Calculated properties

ReSr3H7 in P6_3/mmc by GLLB-SC -> computed smallest direct gap 2.559 eV